Calculated properties

DFT (PBE) predicts that a neutral Ti-on-Si antisite (site 3 of 6) in HfZr2TiSi8 [Cm] (24-atom cell) has an average outward relaxation of the first-neighbor shell around the defect of 0.058 angstrom and a maximum atomic displacement in the host lattice of 0.172 angstrom.

DFT (PBE) predicts that a neutral Ge-on-Ta antisite defect (Ge(Ta)) in tantalum digermanide [#153] (cell size N_atoms = 27) has an average outward relaxation of the first-neighbor shell around the defect of 0.046 angstrom and a maximum atomic displacement in the host lattice of 0.210 angstrom.

PBE+D3(BJ) gives a neutral missing Se atom (Va(Se)) (site 3 of 3) in MoVSSe3 [#156] (cell size N_atoms = 24) an average outward relaxation of the first-neighbor shell around the defect of -0.044 angstrom and a maximum atomic displacement in the host lattice of 0.055 angstrom.

DFT (PBEsol) predicts that a neutral As vacancy (next to 3 Al and 1 In) in In2GaAl2As5 [Cm] (30-atom cell) has an average outward relaxation of the first-neighbor shell around the defect of -0.248 angstrom and a maximum atomic displacement in the host lattice of 0.944 angstrom.

DFT (r2SCAN) predicts that a neutral Sb-on-Sn antisite defect (Sb(Sn)) (site 3 of 3) in Ag10Cu2Sn3Sb [#6] (cell size N_atoms = 32) has an average outward relaxation of the first-neighbor shell around the defect of 0.025 angstrom and a maximum atomic displacement in the host lattice of 0.046 angstrom.

DFT (PBEsol) predicts that a neutral Sn-on-Si antisite defect (Sn(Si)) (site 1 of 5) in Sn2Ge5Si5 [#1] (cell size N_atoms = 36) has an average outward relaxation of the first-neighbor shell around the defect of 0.177 angstrom and a maximum atomic displacement in the host lattice of 0.191 angstrom.

DFT (r2SCAN) gives a neutral B vacancy in AlB2-type HfB2 [P6/mmm] (24-atom cell) an average outward relaxation of the first-neighbor shell around the defect of 0.041 angstrom and a maximum atomic displacement in the host lattice of 0.041 angstrom.

DFT (r2SCAN) predicts that a neutral missing O atom (v(O)) (site 5 of 6) in Pb3ZrTi2O9 [#25] (cell size N_atoms = 30) has an average outward relaxation of the first-neighbor shell around the defect of 0.005 angstrom and a maximum atomic displacement in the host lattice of 0.125 angstrom.

DFT (PBEsol) predicts that a neutral Sb-on-As antisite (site 5 of 5) in Ga2Al5As5Sb2 [R3m] (42-atom cell) has an average outward relaxation of the first-neighbor shell around the defect of 0.140 angstrom and a maximum atomic displacement in the host lattice of 0.164 angstrom.

DFT (LDA) gives a neutral missing K atom (v(K)) (9-fold site) in potassium phosphide [#194] (cell size N_atoms = 24) an average outward relaxation of the first-neighbor shell around the defect of -0.279 angstrom and a maximum atomic displacement in the host lattice of 0.479 angstrom.

DFT (r2SCAN) predicts that a neutral missing As atom (v(As)) (site 1 of 5) in In2Al3As5 [#8] (cell size N_atoms = 30) has an average outward relaxation of the first-neighbor shell around the defect of -0.183 angstrom and a maximum atomic displacement in the host lattice of 0.410 angstrom.

DFT (LDA) predicts that a neutral missing Ca atom (v(Ca)) in cesium calcium hydride [#166] (biaxially strained by -1% in the (111) plane (ordered-cell indices), supercell of 45 atoms) has an average outward relaxation of the first-neighbor shell around the defect of 0.122 angstrom and a maximum atomic displacement in the host lattice of 0.166 angstrom.

DFT (PBE) gives a neutral Sb-on-Ga antisite (site 1 of 2) in Ga2Al3Sb5 [R3m] (30-atom cell) an average outward relaxation of the first-neighbor shell around the defect of 0.258 angstrom and a maximum atomic displacement in the host lattice of 0.315 angstrom.

DFT (PBEsol) gives a neutral missing Si atom (v(Si)) in MnP-type platinum silicide ((001)-oriented, in-plane biaxial strain of -2%, supercell size 32 atoms) an average outward relaxation of the first-neighbor shell around the defect of -0.024 angstrom and a maximum atomic displacement in the host lattice of 0.157 angstrom.

r2SCAN+D3(BJ) gives a neutral missing Sn atom (v(Sn)) (site 1 of 4) in Sn4SSe7 [#6] (cell size N_atoms = 24) an average outward relaxation of the first-neighbor shell around the defect of -0.357 angstrom and a maximum atomic displacement in the host lattice of 2.130 angstrom.

DFT (PBEsol) predicts that a neutral lattice vacancy (v(Si)) in diamond cubic silicon [#227] (cell size N_atoms = 32) has an average outward relaxation of the first-neighbor shell around the defect of -0.170 angstrom and a maximum atomic displacement in the host lattice of 0.170 angstrom.

rev-vdW-DF2 predicts that a neutral missing S atom (v(S)) (next to 2 Pt and 1 S) in PtPdSe2S2 [#2] (cell size N_atoms = 24) has an average outward relaxation of the first-neighbor shell around the defect of 0.029 angstrom and a maximum atomic displacement in the host lattice of 0.541 angstrom.

DFT (PBE) predicts that a neutral missing O atom (v(O)) in ZnCd3O4 [#215] (cell size N_atoms = 32) has an average outward relaxation of the first-neighbor shell around the defect of -0.098 angstrom and a maximum atomic displacement in the host lattice of 0.404 angstrom.

DFT (PBE) predicts that a neutral lattice vacancy (v(In)) in indium [#166] (cell size N_atoms = 27) has an average outward relaxation of the first-neighbor shell around the defect of -0.065 angstrom and a maximum atomic displacement in the host lattice of 0.142 angstrom.

DFT (PBEsol) gives a neutral Al-on-Cu antisite defect (Al(Cu)) in 3R-copper aluminum oxide ((0001)-oriented, in-plane biaxial strain of +0.8%, supercell size 28 atoms) an average outward relaxation of the first-neighbor shell around the defect of 0.040 angstrom and a maximum atomic displacement in the host lattice of 0.104 angstrom.

DFT (PBE) gives a neutral missing In atom (v(In)) in Y2InN3 [#71] (cell size N_atoms = 30) an average outward relaxation of the first-neighbor shell around the defect of 0.165 angstrom and a maximum atomic displacement in the host lattice of 0.197 angstrom.

DFT (PBEsol) predicts that a neutral Nb-on-Mo antisite defect (Nb(Mo)) in Nb2MoN3 [#187] (cell size N_atoms = 24) has an average outward relaxation of the first-neighbor shell around the defect of 0.007 angstrom and a maximum atomic displacement in the host lattice of 0.010 angstrom.

DFT (PBEsol) gives a neutral C-on-Si antisite (next to 4 Ge) in Si4CGe3 [Amm2] (32-atom cell) an average outward relaxation of the first-neighbor shell around the defect of -0.293 angstrom and a maximum atomic displacement in the host lattice of 0.305 angstrom.

DFT (PBEsol) gives a neutral missing Te atom (v(Te)) (next to 3 Mn and 1 Zn) in MnZnTe2 [#160] (cell size N_atoms = 28) (remark: not the ground state) an average outward relaxation of the first-neighbor shell around the defect of -0.594 angstrom and a maximum atomic displacement in the host lattice of 1.039 angstrom.